First-principles data

Formula  Case  Method  Remark  Result
amorphous In-Ga oxide (In:Ga = 1:1)  O atom (of those within 4 Å) whose 1s level changes most at an O vacancy (charge +2)  HSE06 on r²SCAN geometries  such values missed their lab check; a learned potential made the glass; some sites include a lasting rearrangement of the glass  absolute value of C_Q(¹⁷O), averaged over 16 sites 4.32 MHz; lower end of the range of ¹⁷O C_Q magnitudes across 16 sites 1.88 MHz; upper end of the range of ¹⁷O C_Q magnitudes across 16 sites 6.56 MHz; standard deviation (1σ) of the magnitude of the ¹⁷O quadrupolar coupling constant C_Q over 16 sites 1.45 MHz; absolute value of C_Q(¹⁷O), averaged over the 4 sites with 2 In + 1 Ga coordination 5.04 MHz; absolute value of C_Q(¹⁷O), averaged over the 6 sites with 1 In + 2 Ga coordination 4.71 MHz
InGaZnO4 in a low-density amorphous state at 5.24 g/cm³  O atom (of those within 4 Å) whose 1s level changes most at an O vacancy holding two H (charge 0)  r2SCAN meta-GGA  such values missed their lab check; a learned potential made the glass; some sites include a lasting rearrangement of the glass  absolute value of C_Q(¹⁷O), averaged over 8 sites 3.40 MHz; lower end of the range of ¹⁷O C_Q magnitudes across 8 sites 1.13 MHz; upper end of the range of ¹⁷O C_Q magnitudes across 8 sites 4.94 MHz; standard deviation (1σ) of the magnitude of the ¹⁷O quadrupolar coupling constant C_Q over 8 sites 1.42 MHz